Task: estimate the PBE+D3(BJ) result for neutral V_Hf (site 2 of 2) in rhombohedral ordered HfNCl0.5Br0.5 (space group R3m, rhombohedral) (24-atom cell) (remark: doubtful).
Answer: net μ_spin per cell 1.999 μB